Calculated properties

According to PBEsol, SnGe3 (P3m1) has a ΔH$_f$ of 0.1 eV atom⁻¹.
According to PBE, sodium niobate (NaNbO$_3$) (R3c) has a Voigt–Reuss–Hill shear modulus of 43.61 GPa, an E$_{Hill}$ of 114.6 GPa, an elastic stiffness c11 of 191.5 GPa, an elastic stiffness c12 of 66.93 GPa, an elastic stiffness c13 of 57.10 GPa and an elastic stiffness c33 of 177.6 GPa.
At the PBEsol level, Ge2TiSnO6 (R3m) shows an orientationally averaged effective hole mass (harmonic average) of 2.054 m_0.
Experiment gives BiFeO3 (R3c) an ordered moment of 3.8 μB (for Fe, approximate). At the PBEsol level, rhombohedral bismuth ferrite shows a largest local magnetic moment (spin contribution) of 3.684 μ_B.
At the TPSS level, Co$_3$RuSi$_8$ (Cmmm) shows a mean density of states in a window of roughly ±0.4 eV centred on E$_F$ of 0.394 states/eV per atom.
In the lab, BaTiO3 (P4mm) shows a formation enthalpy of -1659.8 kJ/mol (298 K). At the PBEsol level, BTO (BaTiO$_3$) (P6$_3$/mmc) shows a ΔH$_f$ of -3.2 eV atom⁻¹.
According to r²SCAN, C$_4$NbZr$_3$ (R-3m) (+1% biaxial strain in the (0001) plane) has a mean density of states in a window of roughly ±0.2 eV centred on E$_F$ of 0.252 states/eV per atom, a strain energy E$_s$ of 3.966 meV atom⁻¹ and an average of the two in-plane principal stresses (tension taken as positive) of 5.147 GPa.
Experimentally, unstrained GaAs (F-43m) has a bulk modulus of 74.8 GPa (single crystal, 300 K, from single-crystal elastic constants). According to PBEsol, gallium arsenide (GaAs) (Fm-3m) (on the lattice of InAs) has a K$_0$ of 29 GPa.
At the r²SCAN+rVV10 level, O$_6$PbSnSrZr (F-43m) (on the lattice of BaSrZrSnO6) shows a computed VBM–CBM gap of 3.7 eV.
According to PBE, InGaP2 (Pmn21) (-2.25% biaxial strain in the (001) plane) has a strain energy E$_s$ of 8.209 meV atom⁻¹ and an average of the two in-plane principal stresses (tension taken as positive) of -2.550 GPa.
At the MACE-MPA-0 (machine-learned potential) level, CdSe$_4$Zn$_3$ (R3m) shows a volume of 25 Å^3/atom.
According to PBE, Al$_5$Cu$_2$Ni$_3$ (P4/mmm) (+3% uniaxial strain along [110]) (remark: doubtful: the k-mesh, or the interpolation on it, may be too coarse) has a mean density of states in a window of roughly ±0.2 eV centred on E$_F$ of 0.269 states/eV per atom.
According to rVV10, PZO (PbZrO$_3$) (P4mm) has a computed E$_g$ (direct) of 2.592 eV.
At the PET-MAD-S 1.6 (machine-learned potential) level, HfN$_5$Nb$_2$Ti$_2$ (R-3m) (remark: without LO-TO splitting) shows a highest optical phonon frequency at Γ of 569 cm-1.
According to r²SCAN, Ag$_2$AuCu$_3$Sn$_2$ (Pm) (on the lattice of Ag2Cu3NiSn2) has a mean density of states in a window of roughly ±0.2 eV centred on E$_F$ of 0.222 states/eV per atom.
At the LDA+U level, Cd$_2$MgO$_3$ (P3m1) (remark: doubtful: the gap is so narrow that the bands may be inverted) shows an average electron effective mass of 0.09 m_0.